1. Al3Ca4Si [Pmm2]: r²SCAN average QTAIM atomic volume of Ca 16.4 Å3, average QTAIM atomic volume of Al 36.5 Å3, average QTAIM atomic volume of Si 43.0 Å3
2. C13H13FN2O3 [P-1]: r2SCAN+rVV10 average QTAIM atomic volume of C 8.8 Å3, average QTAIM atomic volume of H 6.1 Å3, average QTAIM atomic volume of O 15.4 Å3, average QTAIM atomic volume of N 17.6 Å3, average QTAIM atomic volume of F 15.8 Å3
3. Sr3Si4 [Immm]: r²SCAN average QTAIM atomic volume of Sr 20.8 Å3, average QTAIM atomic volume of Si 29.0 Å3
4. ZnCuRu2Sc4 [R-3m]: r²SCAN average QTAIM atomic volume of Sc 10.8 Å3, average QTAIM atomic volume of Ru 26.7 Å3, average QTAIM atomic volume of Cu 19.1 Å3, average QTAIM atomic volume of Zn 19.2 Å3
5. Ni3FeTi8 [P4/mmm]: r²SCAN average QTAIM atomic volume of Ti 12.4 Å3, average QTAIM atomic volume of Fe 17.7 Å3, average QTAIM atomic volume of Ni 17.7 Å3
6. Ba4NbAs4 [P42/nmc]: r2SCAN+rVV10 average QTAIM atomic volume of Ba 30.7 Å3, average QTAIM atomic volume of Nb 16.6 Å3, average QTAIM atomic volume of As 42.1 Å3
7. ordered SrBr1.6Cl0.4 [P4/n]: r2SCAN+rVV10 average QTAIM atomic volume of Sr 19.0 Å3, average QTAIM atomic volume of Br 37.2 Å3, average QTAIM atomic volume of Cl 29.2 Å3
8. Mn3Ti3SiAs2 [P-62m]: r²SCAN average QTAIM atomic volume of Ti 10.9 Å3, average QTAIM atomic volume of Mn 12.9 Å3, average QTAIM atomic volume of Si 17.7 Å3, average QTAIM atomic volume of As 21.6 Å3
9. MgSc3S [Pm-3m]: r²SCAN average QTAIM atomic volume of Sc 17.1 Å3, average QTAIM atomic volume of Mg 34.2 Å3, average QTAIM atomic volume of S 30.0 Å3
10. PdNi6O8 [Fm-3m]: r2SCAN+U average QTAIM atomic volume of Ni 8.6 Å3, average QTAIM atomic volume of Pd 9.9 Å3, average QTAIM atomic volume of O 10.8 Å3
11. Sr2P3 [Pnna]: r²SCAN average QTAIM atomic volume of Sr 19.1 Å3, average QTAIM atomic volume of P 28.3 Å3
12. Ru2EuSi2 [I4/mmm]: r²SCAN average QTAIM atomic volume of Eu 18.0 Å3, average QTAIM atomic volume of Ru 19.7 Å3, average QTAIM atomic volume of Si 14.8 Å3
13. Sn3Y8SbTe4 [R-3m]: r2SCAN+rVV10 average QTAIM atomic volume of Y 17.2 Å3, average QTAIM atomic volume of Sn 42.2 Å3, average QTAIM atomic volume of Sb 42.1 Å3, average QTAIM atomic volume of Te 42.3 Å3
14. PuMg2Rb3Cl9 [P-3m1]: r2SCAN+U average QTAIM atomic volume of Rb 30.0 Å3, average QTAIM atomic volume of Mg 5.5 Å3, average QTAIM atomic volume of Pu 23.0 Å3, average QTAIM atomic volume of Cl 33.3 Å3
15. RuCs2O3 [P-62c]: r2SCAN+rVV10 average QTAIM atomic volume of Cs 38.2 Å3, average QTAIM atomic volume of Ru 25.0 Å3, average QTAIM atomic volume of O 19.5 Å3
16. NdC6N9 [Cmcm]: r²SCAN average QTAIM atomic volume of Nd 16.5 Å3, average QTAIM atomic volume of C 7.2 Å3, average QTAIM atomic volume of N 18.3 Å3
17. Cu2Pt3Ti2 [C2/m]: r²SCAN average QTAIM atomic volume of Ti 9.0 Å3, average QTAIM atomic volume of Pt 19.6 Å3, average QTAIM atomic volume of Cu 12.0 Å3
18. Ni5ZrSc4 [P4/mmm]: r²SCAN average QTAIM atomic volume of Sc 11.0 Å3, average QTAIM atomic volume of Zr 13.9 Å3, average QTAIM atomic volume of Ni 20.1 Å3
19. ZnFeCaP [P4/nmm]: r²SCAN average QTAIM atomic volume of Ca 14.6 Å3, average QTAIM atomic volume of Fe 11.4 Å3, average QTAIM atomic volume of Zn 25.4 Å3, average QTAIM atomic volume of P 23.9 Å3
20. ZnIr2Y5 [I4/mcm]: r²SCAN average QTAIM atomic volume of Y 18.7 Å3, average QTAIM atomic volume of Ir 33.5 Å3, average QTAIM atomic volume of Zn 36.8 Å3
21. Ga2RuMg6 [P-62m]: r²SCAN average QTAIM atomic volume of Mg 7.2 Å3, average QTAIM atomic volume of Ru 46.6 Å3, average QTAIM atomic volume of Ga 38.9 Å3
22. GaLa3N [Imma]: r2SCAN+rVV10 average QTAIM atomic volume of La 24.9 Å3, average QTAIM atomic volume of Ga 39.1 Å3, average QTAIM atomic volume of N 14.4 Å3
23. Pt3Ca2Ge5 [Ibam]: r²SCAN average QTAIM atomic volume of Ca 13.7 Å3, average QTAIM atomic volume of Pt 24.2 Å3, average QTAIM atomic volume of Ge 17.8 Å3
24. Zn17HfCa [R3m]: r²SCAN average QTAIM atomic volume of Ca 13.5 Å3, average QTAIM atomic volume of Hf 17.3 Å3, average QTAIM atomic volume of Zn 15.1 Å3